Computed values

anti-CdI2-type Ti₂O (P-3m1), (10-10) face, film thickness 7.7 Å / PET-OMat-S (machine-learned potential) / surface energy 2.13 J/m2
Co1 Pd1 Si2 (P2₁), (001) face, film thickness 13.8 Å / r2SCAN (remark: doubtful: it includes the strain energy of another functional's geometry) / surface energy 1.23 J/m2
Ge1 O4 Si1 (P2₁), (001) face, film thickness 7.0 Å / PBE (remark: doubtful: it includes the strain energy of another functional's geometry) / surface energy 1.49 J/m2
Al1 N4 Sc2 Y1 (Cm), (010) face, film thickness 6.3 Å / revPBE (remark: doubtful: it includes the strain energy of another functional's geometry) / surface energy 2.11 J/m2
Ag1 Cu1 In4 (I422), (100) face, film thickness 6.9 Å / PBE / surface energy 0.45 J/m2
Hg2PBr (R3m), (11-20) surface, 8.7 Å film / PET-OMat-S (machine-learned potential) / surface energy 0.02 J/m2
MgHgO2 (P3m1), (11-20) surface, 8.4 Å film / MACE-MPA-0+D3(BJ) (machine-learned potential) / surface energy 0.72 J/m2
Mo1 P2 Ti1 (Imm2), (010) face, film thickness 9.9 Å / SevenNet-l3i5 (machine-learned potential) / surface energy 2.05 J/m2
Ag, (001) face, film thickness 10.3 Å / EAM (force field) / surface energy 0.70 J/m2 [experimental value: Ag (Fm-3m): mean surface energy 1.1 J/m² (at the melting point)]
In1 Sb1, (110) face, film thickness 7.0 Å / PBE / surface energy 0.38 J/m2
Ga1 N1, (11-20) face, film thickness 11.1 Å / SevenNet-l3i5 (machine-learned potential) / surface energy 1.58 J/m2
Sn (Imma), (100) face, film thickness 11.5 Å / PBE / surface energy 0.31 J/m2 [experimental value: Sn (I41/amd): mean surface energy 0.673 J/m² (at melting point, in vacuum, zero creep)]
Fe5Ni (Cmmm), (100) surface, 6.0 Å film / MACE-MPA-0 (machine-learned potential) / surface energy 2.31 J/m2
rock-salt AgCl, (001) face, film thickness 11.2 Å / PBE / surface energy 0.12 J/m2
PdAg2ZnAl4 (Amm2), (010) surface, 5.9 Å film / PBE (remark: doubtful: it includes the strain energy of another functional's geometry) / surface energy 0.77 J/m2
Ga-I, (010) face, film thickness 11.5 Å / PBE (remark: doubtful: it includes the strain energy of another functional's geometry) / surface energy 0.80 J/m2 [experimental value: Ga (Cmce): mean surface energy 0.767 J/m² (283 to 293 K)]